When rhombohedral RhAl3O6 (No. 148) is calculated with r2SCAN+rVV10, the density is 4.99 g/cm³ and the cohesive energy is 6.02 eV/atom. We ran DFT-r2SCAN on Cu2IrO4 (P2/m) and found that its density is 7.20 g/cm³, its energy above competing phases is 217 meV/atom, its cohesive energy is 4.38 eV/atom and its states at Fermi level is 0.32 per eV per atom. We ran r2SCAN+rVV10 on orthorhombic Ru2P2Se (No. 65) and found that its volume is 15.2 Å³ per atom. When orthorhombic CoMnNb2Si2 (No. 26) is calculated with DFT-r2SCAN, the lead of the best altermagnetic order over the best other is -15.0 meV per magnetic atom.